Computed values

* CuAl₂ [I4/mcm, No. 140], interstitial C paired with Ti substituting for Al, θ phase structure, 96-site supercell, 1.94 Å apart, sharing 1 host neighbour, C beside 3 Al: DFT (r2SCAN) shortest carbon-aluminum distance 1.95 Å